HSE predicts that Ba2Ca2Mg3Cd (Fmmm) (superlattice, 1/1 stacking) has a formation energy of -0.1 eV atom⁻¹. GGA-PBEsol gives CuHg2BSe2S2 (P-4) (superlattice, 2/2 stacking) a V/N of 20 Å³ per atom.